Calculated properties

Task: estimate the r2SCAN with HSE06's shift result for a-GeTeS (atomic ratio Ge:Te:S = 50:27:23) (remark: a learned potential made the glass; this method failed a lab check: Tauc gap, between like materials).
Answer: calculated band gap energy by the Tauc method 0.419 eV

Q: What does r2SCAN+rVV10 give for amorphous Si95Mg5 oxynitride with 13% N (remark: a learned potential made the glass)?
A: The mass per unit volume is 2.438 g/cm3, the E-modulus is 92.4 GPa, the mean cation coordination number is 4.02, the average nearest-neighbor bond length is 1.666 Å and the energy of formation is -2.66 eV/atom.

Task: estimate the r2SCAN with HSE06's shift result for amorphous Si19Te50S31 (remark: a learned potential made the glass).
Answer: refractive index at 1550 nm 3.116

Q: What does r2SCAN meta-GGA give for amorphous CuYTi alloy (atomic ratio Cu:Y:Ti = 64:23:13) (remark: a learned potential made the glass)?
A: The mass per unit volume is 6.688 g/cm3, the average nearest-neighbor bond length is 2.828 Å and the energy of formation is -0.0965 eV/atom.

Task: estimate the r2SCAN meta-GGA result for a-Si–B–O–N (32.5 at.% Si, 9.2 at.% B, 17.5 at.% O and 40.8 at.% N) (remark: a learned potential made the glass).
Answer: low-frequency dielectric constant 7.04

Task: estimate the r2SCAN meta-GGA result for a-SiN1.222 (density 2.654 g/cm³) (remark: a learned potential made the glass).
Answer: low-frequency dielectric constant 8.51

Q: What does HSE06 hybrid DFT give for a-Ta–Al–La–O (15 at.% Ta, 12.2 at.% Al, 6.8 at.% La and 66 at.% O) (remark: a learned potential made the glass)?
A: The calculated electronic band gap taking tail states into account is 5.09 eV.

Task: estimate the r2SCAN with HSE06's shift result for a-Pb–Bi–W–Te–O (19.8 at.% Pb, 5.9 at.% Bi, 4 at.% W, 9.9 at.% Te and 60.4 at.% O) (remark: a learned potential made the glass).
Answer: calculated band gap energy by the Tauc method 3.40 eV and refractive index at 633 nm 2.238

Task: estimate the r2SCAN meta-GGA result for B₁₅Co₃₄Fe₄₃Ta₈ glass (remark: a learned potential made the glass).
Answer: mass per unit volume 9.049 g/cm3, CN_avg 12.2, average nearest-neighbor bond length 2.504 Å and energy of formation 0.0160 eV/atom

Task: estimate the r2SCAN with HSE06's shift result for a-Hf–Al–Zr–Ta–O (13.7 at.% Hf, 10.3 at.% Al, 5.5 at.% Zr, 4.8 at.% Ta and 65.8 at.% O) (remark: a learned potential made the glass).
Answer: calculated band gap energy by the Tauc method 5.19 eV and refractive index at 633 nm 2.022

Task: estimate the r2SCAN with HSE06's shift result for amorphous B59N41 at 2.335 g/cm³ (remark: a learned potential made the glass; this method failed a lab check: refractive index).
Answer: refractive index at 633 nm 2.440

Task: estimate the r2SCAN with HSE06's shift result for amorphous Si68Al19Zr13 oxynitride with 60% N (remark: a learned potential made the glass).
Answer: calculated band gap energy by the Tauc method 3.76 eV and refractive index at 633 nm 1.950

Task: estimate the r2SCAN with HSE06's shift result for amorphous Ge50Si11Sn9S30 (remark: a learned potential made the glass; this method failed a lab check: Tauc gap, between like materials).
Answer: calculated band gap energy by the Tauc method 0.646 eV

Task: estimate the r2SCAN+rVV10 result for a-Ti–Bi–O (27.3 at.% Ti, 7.3 at.% Bi and 65.5 at.% O) (remark: a learned potential made the glass).
Answer: mass per unit volume 5.309 g/cm3, E-modulus 103 GPa, mean cation coordination number 5.77, average nearest-neighbor bond length 2.047 Å and energy of formation -2.95 eV/atom

Q: What does r2SCAN with HSE06's shift give for amorphous Sb31Te69 (remark: a learned potential made the glass)?
A: The refractive index at 1550 nm is 5.055.

Q: What does r2SCAN with HSE06's shift give for a-Zr–Ti–Bi–O (17.1 at.% Zr, 12.3 at.% Ti, 4.8 at.% Bi and 65.9 at.% O) (remark: a learned potential made the glass)?
A: The calculated band gap energy by the Tauc method is 4.15 eV and the refractive index at 633 nm is 2.290.

Task: estimate the r2SCAN with HSE06's shift result for a-SiC:H (28 at.% Si, 27 at.% C and 45 at.% H, density 2.255 g/cm³) (remark: a learned potential made the glass; this method failed a lab check: refractive index).
Answer: refractive index at 633 nm 2.262

Q: What does r2SCAN meta-GGA give for amorphous Si49Y30Al21 oxynitride with 18% N (remark: a learned potential made the glass)?
A: The low-frequency dielectric constant is 10.2.

Q: What does r2SCAN+rVV10 give for a-Si–Ca–O (31 at.% Si, 3.4 at.% Ca and 65.5 at.% O) (remark: a learned potential made the glass)?
A: The mass per unit volume is 2.323 g/cm3, the E-modulus is 67.4 GPa, the mean cation coordination number is 4.16, the average nearest-neighbor bond length is 1.725 Å and the energy of formation is -3.01 eV/atom.

Q: What does r2SCAN+rVV10 give for a-Zr–Ti–Bi–Hf–O (15.5 at.% Zr, 10.3 at.% Ti, 6.9 at.% Bi, 1.7 at.% Hf and 65.5 at.% O) (remark: a learned potential made the glass)?
A: The mass per unit volume is 5.998 g/cm3, the E-modulus is 110 GPa, the mean cation coordination number is 6.04, the average nearest-neighbor bond length is 2.117 Å and the energy of formation is -3.15 eV/atom.

Q: What does r2SCAN meta-GGA give for amorphous Zr37La36Hf27 oxide (remark: a learned potential made the glass)?
A: The low-frequency dielectric constant is 23.3.

Q: What does a learned potential give for amorphous Al50La18Si18Ta14 oxide?
A: The density (d) is 4.367 g/cm3, the number of atoms per unit volume is 74.37 atoms/nm³ and the mean cation coordination number is 4.995.

Task: estimate the r2SCAN with HSE06's shift result for a-Ba–B–Si–O (15.4 at.% Ba, 12.6 at.% B, 12.6 at.% Si and 59.4 at.% O) (remark: a learned potential made the glass).
Answer: calculated band gap energy by the Tauc method 6.17 eV and refractive index at 633 nm 1.643

Task: estimate the r2SCAN+rVV10 result for a-SbSe (atomic ratio Sb:Se = 32:68) (remark: a learned potential made the glass).
Answer: E-modulus 20.1 GPa, CN_avg 2.46 and energy of formation -0.122 eV/atom